Simulation summary

amorphous SiO2 with 4.1 OH/nm², reaction O-[C5H13O2Si]* + Ru(EtCp)(dmpd) → O-Ru(EtCp)* + [C5H13O2Si]dmpd (Ru(EtCp)(dmpd) = (2,4-dimethylpentadienyl)(ethylcyclopentadienyl)ruthenium) at a full inhibitor layer of trimethoxy(propyl)silane (bound by Si(nPr)(OMe)3 + H* → SiC5H13O2* + CH4O; 2.8 per nm²), less one molecule per cell,, 1.45 nm² periodic slab, gas held at 10 Pa
functional: transition-state theory on ωB97M-V//r2SCAN+rVV10
remark: not checked against measurements; a higher saddle may lie on the way; from a constrained structure, not a true saddle; one patch of a glass that a learned potential made; the slab has a lower form; with estimated vibrations
log10 k_fwd (k_fwd in s⁻¹, adsorbed reactant) at 250 °C: -15.9

pristine TiN(100), reaction [C5H7O2]* + WF6 → F* + [C5H7O2]WF5* at a full inhibitor layer of acetylacetone (enol) (bound by Hacac → C5H7O2* + ½ H2; 3.4 per nm²), less one molecule per cell,, 1.78 nm² periodic slab, gas held at 10 Pa
functional: transition-state theory on rev-vdW-DF2//r2SCAN+rVV10
remark: not checked against measurements; from a constrained structure, not a true saddle; its electronic state is in doubt; the adsorbed precursor is ionized, so this holds only at about one per cell; with estimated vibrations
log10 k_fwd (k_fwd in s⁻¹, adsorbed reactant) at 400 °C: 5.1

amorphous HfO2 with 6.7 OH/nm², reaction O-H* + HfCp(OMe)3 → O-Hf(C5H5)(OMe)2* + MeOH (HfCp(OMe)3 = (cyclopentadienyl)trimethoxohafnium) at a full inhibitor layer of bis(dimethylamino)dimethylsilane (bound by SiMe2(NMe2)2 + H* → SiC4H12N* + C2H7N; 1.7 per nm²), 1.19 nm² periodic slab, gas held at 10 Pa
functional: transition-state theory on rev-vdW-DF2//r2SCAN+rVV10
remark: not checked against measurements; from a constrained structure, not a true saddle; includes a rearrangement of the surface; one patch of a glass that a learned potential made; the top may be a constrained point on the way into the layer; with estimated vibrations
log10 k_fwd (k_fwd in s⁻¹, adsorbed reactant) at 250 °C: -1.7

bare ruthenium(0001), reaction [C2H3O2]* + Hf(MeCp)2Me(OMe) → Me* + [C2H3O2]Hf(MeCp)2(OMe)* (Hf(MeCp)2Me(OMe) = methoxo(methyl)bis(methylcyclopentadienyl)hafnium) at a full inhibitor layer of acetic acid (bound by AcOH → C2H3O2* + ½ H2; 7.6 per nm²), 1.57 nm² periodic slab, gas held at 10 Pa
functional: transition-state theory on rev-vdW-DF2//r2SCAN+rVV10
remark: not checked against measurements; from a constrained structure, not a true saddle; with estimated vibrations
log10 k_fwd (k_fwd in s⁻¹, adsorbed reactant) at 250 °C: -32.7